Calculated properties

When Ba4Zn6TlSiSn8 (I-42m) is calculated with HSE03 (remark: doubtful), the density of states within about 0.4 eV of the Fermi energy is 0.238 states/eV per atom. When W5Mn2 (C2/m) (fixed V2W5 cell) is calculated with DFT (r2SCAN), the density of states within about 0.2 eV of the Fermi energy is 0.714 states/eV per atom, the spin polarisation near the Fermi level is 38.92 % and the maximum local spin moment is 2.749 μ_B. When HfCr3CN3 (P4/mmm) is calculated with hybrid DFT (HSE06), the density of states within about 0.2 eV of the Fermi energy is 0.090 states/eV per atom, the spin polarisation near the Fermi level is 7.84 %, the Hill shear modulus is 201.3 GPa, the isotropic Young's modulus in the Voigt–Reuss–Hill (VRH) scheme is 478.4 GPa, the elastic modulus C11 is 592.8 GPa and the elastic modulus C12 is 99.27 GPa. We ran GW (G₀W₀@HSE06) on Ag4C4N4Te3S (Pm) (biaxially strained by +4.5% in the (001) plane) and found that its theoretical minimum direct band gap is 3.309 eV and its median optical transition energy E_med is 7.165 eV. We ran WC on TiZnMg2 (P4/mmm) (remark: without LO-TO splitting) and found that its highest phonon wavenumber at q = 0 (without LO–TO splitting) is 346 cm-1. We ran RPA@r²SCAN on SnCdSi2O7 (C2) and found that its ΔHf is -2.44 eV atom⁻¹. When Sr4PBiO (I4mm) is calculated with MACE-MPA-0+D3(BJ) (machine-learned potential), the ΔHf is -1.61 eV atom⁻¹. When AlRuCo7Ta3 (P3m1) is calculated with PBEsol+SOC, the magnetization M is 0.21 μ_B/atom.